amorphous InGaZnO$_{4}$ with 6.9 OH/nm², band of the Ga-O stretch of OH bonded to Ga (one mode per cell) at the reacting site before the step O-H* + Si2Cl6 → O-Si(SiCl3)Cl2* + HCl (SiCl3 = trichlorosilyl), A$_{cell}$ = 1.2 nm² by rev-vdW-DF2 (remark: one small patch, and a learned potential made the glass) → mean internuclear distance r of the bonds taking part in the stretch 1.807 Å